We ran rev-vdW-DF2 on PtSSe (#6) (remark: doubtful: it includes the strain energy of another functional's geometry) and found that its enthalpy of formation is -0.41 eV/atom.
We ran r²SCAN on PbO$_{2}$ (lead(IV) oxide) (#87) and found that its enthalpy of formation is -0.92 eV/atom. As measured, PbO2 (tetragonal, P42/mnm) has a formation enthalpy of -277.4 kJ/mol (298 K).
When Cu$_{4}$Y$_{4}$O$_{4}$SeS$_{3}$ (#107) is calculated with r2SCAN+rVV10 (remark: doubtful: it includes the strain energy of another functional's geometry), the enthalpy of formation is -2.29 eV/atom.
We ran LDA on MgIn2SeSTe2 (P1) and found that its enthalpy of formation is -0.61 eV/atom.
When Ba3Sr (Cmcm) is calculated with PET-OMAD-S (machine-learned potential), the enthalpy of formation is 0.00 eV/atom.
When SnPb$_{2}$S$_{3}$ (#44) is calculated with GGA-PBEsol, the enthalpy of formation is -0.53 eV/atom.
When BiAg$_{2}$SbSe$_{4}$ (#74) is calculated with GGA-PBEsol, the enthalpy of formation is -0.21 eV/atom.
When Rh7Pt2 (P-31m) is calculated with GGA-PBEsol, the enthalpy of formation is -0.01 eV/atom.
We ran LDA on Pt2PdIn4 (R-3m) (remark: doubtful: it includes the strain energy of another functional's geometry) and found that its enthalpy of formation is -0.36 eV/atom.
When Sc$_{6}$GeTe$_{5}$ (#12) is calculated with MACE-MPA-0 (machine-learned potential), the enthalpy of formation is -1.15 eV/atom.
When Zr4Ta2Si3C2 (C2) is calculated with SCAN (remark: doubtful: it includes the strain energy of another functional's geometry), the enthalpy of formation is -0.40 eV/atom.
When NiPdK$_{2}$H$_{6}$ (#164) is calculated with GGA-PBEsol, the enthalpy of formation is -0.26 eV/atom.
We ran GGA-PBEsol on NbCaB$_{4}$ (#191) and found that its enthalpy of formation is -0.59 eV/atom.
We ran PET-OMAD-S (machine-learned potential) on NbHfTiC$_{3}$ (#107) and found that its enthalpy of formation is -0.87 eV/atom.
We ran HSE on Nb$_{2}$AsP (#5) and found that its enthalpy of formation is -1.02 eV/atom.
When Al$_{3}$Ga$_{2}$N$_{5}$ (#12) is calculated with HSE, the enthalpy of formation is -0.82 eV/atom.